Calculated properties

According to the study of adsorption in BEEF-vdW (on RPBE's structures), the (001) surface of LaNi3In6 [Pmmn] has a BEEF-vdW ensemble spread of the H* binding energy of 0.11 eV, a standard deviation σ_BEEF of the binding energy of adsorbed CO of 0.14 eV and a BEEF-vdW ensemble uncertainty in the adsorption energy difference between H and CO of 0.15 eV.
At the the study of adsorption in BEEF-vdW (on RPBE's structures) level, TiGeTe4 (0 1 0) [Cmc2_1] shows a BEEF-vdW ensemble spread of the H* binding energy of 0.17 eV.
According to the study of adsorption in BEEF-vdW (on RPBE's structures), the (010) surface of ScCu2In5 [Cmcm] (slab: large) has a BEEF-vdW ensemble spread of the H* binding energy of 0.14 eV, a BEEF-vdW ensemble spread of the S* binding energy of 0.21 eV and a BEEF-vdW ensemble uncertainty in the adsorption energy difference between H and S of 0.23 eV.
According to the study of adsorption in BEEF-vdW (on RPBE's structures), Mg2PdAg (0 0 1) [P4/mmm] (slab: large) has a BEEF-vdW ensemble spread of the H* binding energy of 0.15 eV, a standard deviation σ_BEEF of the binding energy of adsorbed CO of 0.12 eV and a BEEF-vdW ensemble uncertainty in the adsorption energy difference between H and CO of 0.11 eV.